Q: What does DFT-HSE06 give for ZnCaBaNSb (P2_1/m)?
A: The density is 4.964 g/cm³, the mean distance to the nearest neighbour is 2.314 Å, the lattice constant a is 7.162 Å, the lattice constant b is 4.207 Å, the lattice constant c is 8.825 Å and the β of the conventional cell is 107.8 °.

Q: What does DFT-r2SCAN give for In3ZnAu2Y2Ca (Imm2)?
A: The density is 8.285 g/cm³, the mean distance to the nearest neighbour is 2.908 Å, the lattice constant a is 7.958 Å, the lattice constant b is 13.36 Å, the lattice constant c is 7.702 Å and the mean distance from Zn to its 9 nearest neighbours is 2.903 Å.

Q: What does DFT-r2SCAN give for Fe2Co2Pd4AsP3 (Fmm2)?
A: The density is 8.859 g/cm³, the mean distance to the nearest neighbour is 2.241 Å, the lattice constant a is 7.245 Å, the lattice constant b is 7.287 Å, the lattice constant c is 11.69 Å and the mean distance from P to its 5 nearest neighbours is 2.211 Å.

Task: estimate the DFT-HSE06 result for Cu2SrBaO3 (P-1).
Answer: density 4.748 g/cm³, mean distance to the nearest neighbour 1.981 Å, lattice constant a 6.867 Å, lattice constant b 6.875 Å, lattice constant c 6.828 Å and mean distance from Ba to its 3 nearest neighbours 2.565 Å

Task: estimate the DFT-r2SCAN result for Lu2Y2S3O4 (Amm2).
Answer: density 6.317 g/cm³, mean distance to the nearest neighbour 2.250 Å, lattice constant a 8.131 Å, lattice constant b 3.729 Å, lattice constant c 11.93 Å and mean distance from Y to its 4 nearest neighbours 2.252 Å

Q: What does DFT-r2SCAN give for Rh14SiGe (Fmm2)?
A: The density is 11.67 g/cm³, the mean distance to the nearest neighbour is 2.653 Å, the lattice constant a is 8.715 Å, the lattice constant b is 10.81 Å, the lattice constant c is 9.311 Å and the mean distance from Ge to its 12 nearest neighbours is 2.705 Å.

Q: What does DFT-PBEsol give for Sn2GeSe4 (C2/m)?
A: The density is 5.862 g/cm³, the mean distance to the nearest neighbour is 2.739 Å, the lattice constant a is 14.86 Å, the lattice constant b is 3.893 Å, the lattice constant c is 6.858 Å and the β of the conventional cell is 116.7 °.

Task: estimate the DFT-HSE06 result for V2Zn2MgO8 (C2/m).
Answer: density 4.435 g/cm³, mean distance to the nearest neighbour 1.783 Å, lattice constant a 9.872 Å, lattice constant b 5.974 Å, lattice constant c 5.766 Å and β of the conventional cell 122.0 °

Q: What does DFT-r2SCAN give for Cu2CoIrS4 (Pm)?
A: The density is 6.099 g/cm³, the mean distance to the nearest neighbour is 2.187 Å, the lattice constant a is 6.015 Å, the lattice constant b is 3.478 Å, the lattice constant c is 6.891 Å and the mean distance from Ir to its 6 nearest neighbours is 2.360 Å.

Q: What does DFT-r2SCAN give for Bi3Zn2Ti2La4AsO4 (Fmm2)?
A: The density is 7.426 g/cm³, the mean distance to the nearest neighbour is 2.521 Å, the lattice constant a is 8.388 Å, the lattice constant b is 8.410 Å, the lattice constant c is 19.63 Å and the mean distance from As to its 4 nearest neighbours is 2.570 Å.

Q: What does DFT-r2SCAN give for Cu6Ca6AsP3Sb2 (P-6)?
A: The density is 4.987 g/cm³, the mean distance to the nearest neighbour is 2.692 Å, the lattice constant a is 6.845 Å, the lattice constant c is 8.479 Å, the mean distance from As to its 9 nearest neighbours is 2.850 Å and the mean distance from P to its 9 nearest neighbours is 2.793 Å.

Task: estimate the DFT-r2SCAN result for ZrTa2AlC4 (P1).
Answer: density 9.726 g/cm³, mean distance to the nearest neighbour 2.203 Å, lattice constant a 5.484 Å, lattice constant b 6.338 Å, lattice constant c 6.345 Å and mean distance from Zr to its 6 nearest neighbours 2.272 Å

Task: estimate the DFT-HSE06 result for Al2In2Cu4S6TeSe (P1).
Answer: density 4.544 g/cm³, mean distance to the nearest neighbour 2.340 Å, lattice constant a 6.753 Å, lattice constant b 6.816 Å, lattice constant c 7.863 Å and mean distance from Se to its 4 nearest neighbours 2.487 Å

Q: What does DFT-r2SCAN give for MoTiHf4Si4 (P4/m)?
A: The density is 9.594 g/cm³, the mean distance to the nearest neighbour is 2.553 Å, the lattice constant a is 6.719 Å, the lattice constant c is 3.719 Å, the mean distance from Hf to its 4 nearest neighbours is 2.705 Å and the mean distance from Ti to its 4 nearest neighbours is 2.635 Å.

Task: estimate the DFT-HSE06 result for GaY3Se6 (Cmc2_1).
Answer: density 5.173 g/cm³, mean distance to the nearest neighbour 2.609 Å, lattice constant a 11.16 Å, lattice constant b 13.87 Å, lattice constant c 6.722 Å and mean distance from Se to its nearest neighbour 2.543 Å

Q: What does DFT-r2SCAN give for V6CoRh (Pm-3)?
A: The density is 7.546 g/cm³, the mean distance to the nearest neighbour is 2.382 Å, the lattice constant a is 4.686 Å and the mean distance from V to its 14 nearest neighbours is 2.723 Å.

Task: estimate the DFT-r2SCAN result for CuYCd (P-62m).
Answer: density 7.089 g/cm³, mean distance to the nearest neighbour 2.816 Å, lattice constant a 7.420 Å, lattice constant c 3.904 Å and mean distance from Cd to its 12 nearest neighbours 3.087 Å

Task: estimate the DFT-r2SCAN result for AlWMo3Nb (Cm).
Answer: density 10.25 g/cm³, mean distance to the nearest neighbour 2.715 Å, lattice constant a 9.915 Å, lattice constant b 3.167 Å, lattice constant c 6.451 Å and β of the conventional cell 109.0 °

Task: estimate the DFT-r2SCAN result for Al3In2As2Sb3 (Cm).
Answer: density 4.738 g/cm³, mean distance to the nearest neighbour 2.561 Å, lattice constant a 14.35 Å, lattice constant b 4.356 Å, lattice constant c 10.62 Å and β of the conventional cell 119.3 °

Q: What does DFT-PBEsol give for Ti3Mn5In (Imm2)?
A: The density is 7.597 g/cm³, the mean distance to the nearest neighbour is 2.438 Å, the lattice constant a is 2.903 Å, the lattice constant b is 8.793 Å, the lattice constant c is 9.131 Å and the mean distance from Ti to its 12 nearest neighbours is 2.709 Å.

Task: estimate the DFT-r2SCAN result for Co4Al2SiGe3 (Cm).
Answer: density 6.910 g/cm³, mean distance to the nearest neighbour 2.338 Å, lattice constant a 11.64 Å, lattice constant b 3.978 Å, lattice constant c 6.899 Å and β of the conventional cell 126.3 °

Q: What does r2SCAN+D3(BJ) give for Bi2Ga3SbSe6Te3 (P31m)?
A: The density is 6.672 g/cm³, the mean distance to the nearest neighbour is 2.731 Å, the lattice constant a is 6.847 Å, the lattice constant c is 9.841 Å, the mean distance from Sb to its 6 nearest neighbours is 3.014 Å and the mean distance from Bi to its 6 nearest neighbours is 3.006 Å.

Q: What does DFT-HSE06 give for Cd2Ag3CuGe2S4Se4 (C2)?
A: The density is 5.189 g/cm³, the mean distance to the nearest neighbour is 2.378 Å, the lattice constant a is 8.220 Å, the lattice constant b is 11.62 Å, the lattice constant c is 8.054 Å and the β of the conventional cell is 90.28 °.

Q: What does DFT-r2SCAN give for Fe2Nb2Sc2Si3Ge (Cm)?
A: The density is 5.872 g/cm³, the mean distance to the nearest neighbour is 2.416 Å, the lattice constant a is 9.914 Å, the lattice constant b is 3.798 Å, the lattice constant c is 9.243 Å and the β of the conventional cell is 117.8 °.